Calculated properties

r2SCAN+rVV10 run on HCl/SiO2(0001) (α-quartz, 7.0 molecules nm⁻² adsorbed on the clean siloxane-bridged surface), surface unit cell of 1.44 nm² (remark: a rebuilt layer, which a real surface needn't reach) finished: broken back-bond count per simulation cell = 14